Calculated properties

| Formula | Case | Method | Remark | Initial-state Zn 1s core-level shift (CLS) from the mean Zn binding energy in the defect-free film [eV] | Initial-state Zn 1s core-level binding energy shift relative to the same atom in the defect-free structure [eV] |
|---|---|---|---|---|---|
| a-InZnO (In:Zn = 1:5) | Zn atom (bonded to 4 O; to 5 O without the defect; 3.23 Å from the defect) at interstitial H (charge -1; as H on metal; nearest metals Zn at 1.6 Å, Zn at 1.7 Å, Zn at 2.9 Å, Zn at 3.2 Å and Zn at 3.2 Å) | r2SCAN | not checked against measurements; a learned potential made the glass; usually not the lowest form at this charge; includes a lasting rearrangement of the glass; without the cell's charged background, about 0.2 eV higher per unit of positive charge; with the core hole its sign may differ | -0.23 | 0.10 |